compound & space group & theory & magnetic moment [μ_B/atom] \\
\hline
tetragonal Hf2Te & P4/nmm & r²SCAN & 0.00 \\
orthorhombic Nb7Co6Pt2Au4Hg2Sn7 & Amm2 & r²SCAN & 0.00 \\
tetragonal PdZrTe & P4/nmm & r²SCAN & 0.00 \\
monoclinic Bi3Sb2Br2F13 & Cc & r2SCAN+rVV10 & 0.00 \\
trigonal Na2AgMoCl6 & P-31c & r2SCAN+rVV10 & 0.00 \\
cubic SrCuGa & P213 & r²SCAN & 0.00 \\
triclinic CaLa4ThO8(NO3)2 & P-1 & r²SCAN & 0.00 \\
Ca5Si2O8(CO3) & P21/c & r²SCAN & 0.00 \\
Co7Al & Fm-3m & r²SCAN & 1.46 \\
CsRbSiTe3 & P2/m & r2SCAN+rVV10 & 0.00 \\
trigonal Mg8Hf3BiN2 & P-3m1 & GGA-PBEsol & 0.00 \\
cubic TaCoPtZn & F-43m & r²SCAN & 0.00 \\
tetragonal Sr2Ca4PbSiO2 & I4/mmm & r²SCAN & 0.00 \\
tetragonal HgCd2ZnTe4 & P-4m2 & r2SCAN+rVV10 & 0.00 \\
tetragonal SrLaPt6P2 & P-4m2 & r²SCAN & 0.00 \\
trigonal Ta13C12Sb2 & P-3m1 & r²SCAN & 0.00 \\
InGaS3 & Cmc21 & r2SCAN+rVV10 & 0.00 \\
tetragonal Bi2Sn2O7 (bismuth tin oxide) & P41212 & r2SCAN+rVV10 & 0.00 \\
orthorhombic Mg19TiO20 & Cmmm & r²SCAN & 0.00 \\
cubic Sr4Bi6O19 & I23 & r2SCAN+rVV10 & 0.00 \\
monoclinic CaMnSiO5 & C2/c & r²SCAN & 0.00 \\
monoclinic LiCu3AlSbO6 & C2/c & r²SCAN & 0.00 \\
TiNi5Pt5ZnAl8 & I-4 & r²SCAN & 0.00 \\
rhombohedral Rh2W3O12 & R-3 & r2SCAN+U & 0.00 \\